GaAlN2 (P4/mmm), +2% biaxial strain in the (100) plane, other dimensions held | PBEsol+D3(BJ) | calculated energy band gap: 0.9 eV
CuAuBr6 (R-3) | PBEsol | incompressibility: 21 GPa
ZrScGe4 (F-43m) | HSE06 | mean atomic volume: 19 A^3/atom
Sr2Zn2GeSn (P-6m2) | PBEsol+D3(BJ) (remark: doubtful: it includes the strain energy of another functional's geometry) | ΔEf: -0.5 eV per atom